Computed values

## Ge(111) with a full top-site Cl termination (one Cl per top Ge atom) after adsorbing 1.6 Cl per nm², reaction 1/2 Cl2(g) → Cl(surface), in-plane supercell area: 1.25 nm2
rev-vdW-DF2//r²SCAN+rVV10 results
remark: r2SCAN+rVV10 missed its lab check on metals; a rebuilt layer, which a real surface needn't reach
mean energy change of the reaction on going from zero to this coverage: -0.63 eV

## the gas-phase oxidative addition Rh(hfac)(CO) + SiH2Cl2 → Rh(SiH2Cl)(hfac)Cl(CO), hfac: hexafluoroacetylacetonate
PBE0-D3(BJ)//ωB97X-D3(BJ) results
remark: the same calculation in ωB97M-V missed its lab check on transition metals' reaction enthalpies
Δ$_{r}$H(298 K): -113.2 kJ/mol

## amorphous mixed oxide of indium, gallium and zinc in the atomic proportions 3:1:1, O atom (bonded to 3 In and 1 Zn; 3.37 Å from the defect) at an O vacancy (charge +2; the missing O was bonded to 3 In and 1 Zn; nearest metals Zn at 2.1 Å, In at 2.3 Å, In at 2.4 Å, In at 2.6 Å and Ga at 3.8 Å)
DFT (r2SCAN) results
remark: not checked against measurements; a learned potential made the glass; without the cell's charged background, about 0.2 eV higher per unit of positive charge; with the core hole its sign may differ
initial-state O 1s binding energy relative to the average for oxygen in the defect-free film: 0.31 eV
O 1s BE shift (initial state only, same atom, defective minus pristine): -0.07 eV

## amorphous oxide of In and Zn in the atomic ratio 1:2, O atom (bonded to 2 In and 2 Zn; to 1 In and 3 Zn without the defect; 3.03 Å from the defect) at an O vacancy with one H 3.9 Å away (charge -1; as H on metal; the missing O was bonded to 1 In and 3 Zn; the metals nearest to the vacant site are In at 1.7 Å, Zn at 1.8 Å, In at 2.4 Å, In at 2.5 Å and Zn at 3.2 Å)
HSE06 on r²SCAN geometries results
remark: such values missed their lab check; a learned potential made the glass; it may ionize in a larger cell; metals trap two of the electrons, and in HSE06 such forms are almost never as stable as charge +1; includes a lasting rearrangement of the glass
¹⁷O C_Q: 2.83 MHz

## amorphous oxide of Ga and Zn in the atomic ratio 1:2, O atom (bonded to 1 Ga and 3 Zn; 3.31 Å from the defect) at interstitial H (charge -1; as a hydroxyl; nearest metals Zn at 2.3 Å, Zn at 2.4 Å, Zn at 2.4 Å, Zn at 2.7 Å and Ga at 2.9 Å)
DFT (r2SCAN) results
remark: such values missed their lab check; a learned potential made the glass; it may ionize in a larger cell; metals trap two of the electrons, and in HSE06 such forms are almost never as stable as charge +1; includes a lasting rearrangement of the glass
¹⁷O C_Q: -1.41 MHz
quadrupole asymmetry parameter η: 0.86

## β-Si$_{3}$N$_{4}$(0001) with 6.0 NH$_{2}$/nm² and 6.0 NH/nm², band of the symmetric Si-Cl stretch of Cl bonded to Si (mixed with the skeletal bend at SiH bonded to two Cl and N; one mode per cell) at the reacting site after the step N-H* + SiHCl3 → N-SiHCl2* + HCl, slab model with a cell area of 1.5 nm²
r²SCAN+rVV10 results
remark: the product may have lower forms; less sure, as it couples to atoms that were held
share of the assigned vibration in the band: 76 %

## the gas-phase dissociative ionization e⁻ + Hf(NMe2)3(O2CH) → Hf(NMe2)3⁺ + O2CH + 2 e⁻
ωB97M-V//ωB97X-D3(BJ) results
remark: not checked against measurements
thermochemical reaction threshold ΔE(0 K): 11.28 eV

## m-HfO$_{2}$, missing hafnium atom paired with a hydrogen interstitial defect ($\mathrm{v_{Hf}}$–$\mathrm{H_{i}}$), net magnetization 0 μB (q = +1), 1 μB (q = 0), metastable geometry for q = +1
DD-r²SCAN results
remark: may be a broken-symmetry spin state; the host also self-traps holes; from an extrapolated curve; such barriers missed their lab check, and real ones can be far lower
classical h⁺ capture barrier (CCD curve crossing, q$_{initial}$ = 0): 0.05 eV
Marcus barrier for valence-band hole capture by the 0 charge state: 0.06 eV

## NV$_{2}$ in P$\bar{3}$1m, O at a vacancy trap on the V sublattice
r²SCAN+rVV10 on rescaled r²SCAN geometries results
remark: not checked against measurements
log10 of the vacancy concentration per host atom required to trap 50% of the O at 100 °C: -15.1
log10 of the vacancy concentration per host atom required to trap 50% of the O at 400 °C: -8.6
log10 of the vacancy concentration per host atom required to trap 50% of the O at 800 °C: -5.5

## OH-terminated α-cristobalite SiO$_{2}$(101), 4.9 single SiOH/nm², reaction O-AlMeCl* + O3 → O-AlCl(CH2-OOOH)* (oxidant's insertion; following O-H* + AlMe2Cl → O-AlMeCl* + CH4; the grafted Al is bonded to one O and one OH of the surface), 1.63 nm² simulation cell
HSE06-D3(BJ)//r²SCAN+rVV10 results
remark: not checked against measurements
reactant adsorption energy (negative if bound): -0.30 eV
reaction energy relative to the separated reactants: -2.14 eV
reaction energy ΔE, separated reactants → product, at the most favorable site found: -2.31 eV

## sapphire (Al$_{2}$O$_{3}$), tellurium-for-oxygen substitution ($\mathrm{Te_{O}}$), global-minimum configuration found for each charge state
DD-r²SCAN results
remark: not checked against measurements
relaxation volume ΔV$_{rel}$ of the 0 charge state: 27.8 Å3
strain derivative of the formation energy in charge state 0 under tensile biaxial strain in the (001) plane: -764 meV/%
minimum ∂E$_{form}$/∂ε over orientations, uniaxial tension along [100] with lateral relaxation, charge state 0: -295 meV/%
rate of change of the formation energy with uniaxial-stress tensile strain along [100], q = 0, highest value over orientations: -257 meV/%

## reaction of H$_{3}$O⁺(aq) with the SiCN model cluster SiF$_{3}$-NHSi(CH$_{3}$)$_{3}$ that hydrolyzes the Si–N bond, extra explicit waters: 3, etchant: 1 M, mechanism: associative
ωB97M-V/C-PCM//B3LYP-D4 results
remark: this method missed its lab check; probably too high, as the hydronium must stay beside the bond; ωB97M-V's Si-N barriers are far below those from measured etch rates
Gibbs free energy barrier at 25 °C (largest rise from the reactants or any preceding minimum, including off-path minima): 65.7 kJ/mol
log10 of the Eyring rate constant per bond (s⁻¹) at 25 °C and 1 M etchant: 1.3

## sphalerite (SZn), carbon-for-zinc substitution ($\mathrm{C_{Zn}}$)
DFT (r2SCAN) results
number of unpaired electrons in the +2 charge state: 0.0
number of unpaired electrons in the +1 charge state: 1
number of unpaired electrons in the 0 charge state: 0.0
number of unpaired electrons in the -1 charge state: 1
number of unpaired electrons in the -2 charge state: 0.0
on-site magnetic moment of C in the +1 charge state, integrated over the PAW sphere: 0.41 μB

## a shorted capacitor of polar (Pca21) Hf0.5Zr0.5O2 (111) between Ru(0001) electrodes, 6 cation planes thick, ordered alloy, hcp Ru strained to fit the film, abrupt single-domain model, polarization counted from cubic fluorite, with Sn in place of all the outermost cations at its top interface, polarized toward the top interface
PBEsol on r²SCAN+rVV10 geometries results
remark: the same calculation in HSE06 missed its lab check
conduction-band offset from the electrode Fermi level (P away from the interface): 1.58 eV
electron injection barrier at the electrode to which the polarization points: 1.90 eV
hole SBH at the interface on the tail side of the polarization vector: 2.47 eV
Φ$_{p}$ (P pointing toward the interface): 2.15 eV

## Os in P6$_{3}$/mmc, unsupported (0001) film with a thickness of 1.08 nm, made, slab of 5 atomic layers, ordered F adlayer (7.7 atoms/nm²) on the top surface
RPBE on rescaled r²SCAN geometries results
remark: this method missed its lab check on elements' work functions
average work function of the top and bottom surfaces: 5.93 eV

## Y$_{2}$Si$_{2}$O$_{7}$ glass, reaction Si-O + NH3 → Si-NH2 + H-O of one molecule with one Si-O bond, minimum over the sampled bonds of this type
r²SCAN on r²SCAN+rVV10 geometries results
remark: barely checked against measurements; a learned potential made the glass; probably about 0.2 eV too low, to judge by coupled cluster on molecules; the search is unsure in glasses with a metal; the attacked bond doesn't fully break
transition state energy E$_{TS}$ (referenced to the free gas and pristine glass): 0.69 eV

## amorphous In-Ga-Zn oxide (In:Ga:Zn = 2:3:1), O atom (bonded to 1 In and 2 Ga; 3.28 Å from the defect) at interstitial H (charge +1; as a hydroxyl; nearest metals Zn at 2.5 Å, Ga at 2.6 Å, In at 2.6 Å, In at 2.7 Å and In at 2.7 Å)
DFT (r2SCAN) results
remark: not checked against measurements; a learned potential made the glass; without the cell's charged background, about 0.2 eV higher per unit of positive charge; with the core hole its sign may differ
initial-state O 1s binding energy relative to the average for oxygen in the defect-free film: 0.27 eV
O 1s BE shift (initial state only, same atom, defective minus pristine): 0.02 eV

## single H atom on a freestanding h-BN monolayer with one N vacancy, after relaxation the defect differs on its two sides, one called upper
r²SCAN+rVV10 results
remark: barely checked against measurements
binding energy E$_{b}$ at the lowest-energy site (with respect to the isolated atom, positive for binding): 4.03 eV
formation energy at the deepest site with ½ H$_{2}$ as reference: -1.70 eV
lowest-energy-site energy relative to adsorption on the pristine layer: -3.96 eV

## the aqueous cleavage of the Si-N bond of SiF3-N(SiH3)2 (a cluster model of silicon nitride) by acid hydrolysis with H3O⁺, 4 further explicit waters, etchant at 1 mol/L, associative path
ωB97M-V/SMD//B3LYP-D4 results
remark: this method missed its lab check; probably too high, as the hydronium must stay beside the bond
G$_{rel}$ of the product complex (25 °C, reference: infinitely separated reactants): -8.3 kJ/mol

## reaction Ru(Me-amd)2(CO)2* → Ru(CH3NC(CH3)NCH2)(Me-amd)(CO)2* + H* on Ru(10-15) precovered with 5.9 CO per nm², 1.69 nm² cell, Me-amd: N,N'-dimethylacetamidinate
harmonic transition-state theory on r²SCAN+rVV10//rev-vdW-DF2 results
remark: the same calculation in rev-vdW-DF2 missed its lab check on clean surfaces' barriers; may be too fast, as any rise to the separated fragments isn't counted
log₁₀ of the forward rate constant k$_{f}$ (s⁻¹) at 200 °C: 4.7
log₁₀ of the forward rate constant k$_{f}$ (s⁻¹) at 300 °C: 6.2
log₁₀ of the forward rate constant k$_{f}$ (s⁻¹) at 400 °C: 7.3

## the reaction Co(acac)3* → Co(CH3C(O)CHC(CH2)O)(acac)2* + H* on Si-terminated CoSi2(111) precovered with 4.0 CH3 per nm², 1.49 nm² cell, acac: acetylacetonate
harmonic transition-state theory on RPBE//rev-vdW-DF2 results
remark: may be too fast, as any rise to the separated fragments isn't counted
decadic logarithm of the reactive sticking coefficient at 300 °C in the absence of blocking by the layer: -28.3

## monoclinic O$_{2}$Zr in P2$_{1}$/c, chlorine-for-oxygen substitution paired with a niobium-for-zirconium substitution ($\mathrm{Cl_{O}}$–$\mathrm{Nb_{Zr}}$), charge -1, spin 1/2, on the O site with 3 Zr at a mean 2.09 Å, about C1 symmetry, nucleus: O with 3 Zr at 2.05 to 2.16 Å, 3.42 Å from the atom with the most spin
hybrid DFT (HSE06) results
¹⁷O HFC principal value A$_{ii}$ (lowest in magnitude): -2.48 MHz
principal component of A(¹⁷O) with the second-largest magnitude: -2.65 MHz
largest-magnitude principal value of the ¹⁷O hyperfine tensor: -7.85 MHz
core-polarisation term of the isotropic ¹⁷O HFCC: 1.29 MHz

## In2O3 (Ia-3) with Lu on 1.56% of the In sites (4.8×10²⁰ cm⁻³), periodic array of neutral dopants, site beside 6 O, at the undoped r2SCAN lattice, a competing form, moved to the site beside 6 O, site symmetry -3
DFT (r2SCAN) results
remark: not checked against measurements
ΔE with respect to the energetically preferred structure of site symmetry 2: 0.08 eV
mean NN distance d$_{NN}$ of Lu: 2.201 Å
magnitude of the Lu off-centring from the lattice site: 0.00 Å

## gaseous CHCl2I, name: dichloroiodomethane
binary-encounter-Bethe (BEB) theory on G0W0 levels//ωB97X-D3(BJ) results
remark: this method missed its lab check
peak electron-impact total ionization cross section (TICS): 14.4 Å²

## pristine rutile GeO$_{2}$(110) after substitution of 2 Br for each of 1.9 O/nm², reaction O(surface) + Br2(g) → 2 Br(surface) + 1/2 O2(g), in-plane supercell area: 1.07 nm2
HSE06//r²SCAN+rVV10 results
remark: not checked against measurements; sensitive to the slab's thickness
mean energy change of the reaction on going from zero to this coverage: 0.63 eV

## dissociation of cyclo[CH(O)CH$_{2}$CH$_{2}$CHCHCH$_{2}$CH$_{2}$CH]* into COD* and O* on the Rh(100) surface, cod: 1,5-cyclooctadiene
rev-vdW-DF2 results
remark: not checked against measurements
ΔE$_{rxn}$ (species adsorbed separately): -0.33 eV

## orthorhombic Hf$_{0.5}$Zr$_{0.5}$O$_{2}$(100)/amorphous SiO$_{2}$ stack, O vacancy with 2 La in place of Zr and Hf beside it (charge 0; 0.8 Å into the orthorhombic Hf0.5Zr0.5O2 from the interface; nearest its centre are La at 1.6 Å, O at 1.7 Å and La at 1.9 Å) in a stack
PBEsol on HSE06 geometries results
remark: atoms' shifts narrowly missed their lab check; one small model of the interface; the alloy is an ordered stand-in
change in initial-state Si 2p binding energy caused by the defect at one atom 4.7 Å from its centre: 0.04 eV

## 2-atom Sb cluster on the Ag(111) surface, lowest total energy among the structures sampled, no cluster-surface reaction
r²SCAN+rVV10 results
remark: this method missed its lab check
E$_{b}$/n relative to isolated adatoms (positive = attractive): 0.24 eV
reaction energy for cluster(N) → cluster(N−1) + isolated adatom, all adsorbed: 0.47 eV
E$_{b}$/n relative to isolated gas-phase atoms (positive = bound): 2.93 eV

## wurtzite OZn, copper-for-zinc substitution paired with a sodium-for-zinc substitution ($\mathrm{Cu_{Zn}}$–$\mathrm{Na_{Zn}}$), charge 0, spin 1, about Cs symmetry, nucleus: O with 1 Cu at 1.89 Å and 3 Zn at 2.02 to 2.04 Å, 1.89 Å from the atom with the most spin, mean of 2 alike
r²SCAN on HSE06 geometries results
remark: in a test radical the isotropic part was over 25% off the all-electron value
¹⁷O A$_{iso}$: -25.9 MHz
¹⁷O anisotropic hfi parameter (A∥ − a)/2: -15.3 MHz

## amorphous SiOCN with 11 at.% H (Si$_{40}$O$_{40}$N$_{18}$C$_{10}$H$_{14}$ model), reaction Si-N + HBr → Si-Br + H-N of one molecule with one Si-N bond, minimum over the sampled bonds of this type
r²SCAN+rVV10 results
remark: this method missed its lab check on reaction energies; the glass is a bond-switching model
E(product) − E(empty glass) − E(free molecule): -0.98 eV

## silicon (100)-(2×1) with a single chlorine on each dimer atom, etch step (*Ge)2(*GeCl)SiCl + Cl(g) → (*Ge)(*GeCl)SiCl2 + *Ge• (Cl• breaking the Si-Ge back bond, from the Si side; Ge in place of three of the site's Si neighbours), in-plane supercell area: 1.18 nm2
r²SCAN+rVV10 results
remark: its electronic state is in doubt; without the halogen atom's spin-orbit coupling
zero-point correction to ΔE$_{r}$, infinitely separated reactants to product: 0.03 eV

## amorphous mixed oxide of indium, gallium and zinc in the atomic proportions 1:1:2, Zn atom (bonded to 4 O; 3.62 Å from the defect) at interstitial H (charge -1; as a hydroxyl; nearest metals Zn at 2.5 Å, Zn at 2.5 Å, Zn at 2.7 Å, Ga at 2.8 Å and In at 3.1 Å)
LAK on r²SCAN geometries results
remark: such values missed their lab check; a learned potential made the glass; it may ionize in a larger cell; metals trap two of the electrons, and in HSE06 such forms are almost never as stable as charge +1; includes a lasting rearrangement of the glass
⁶⁷Zn C_Q: 20.1 MHz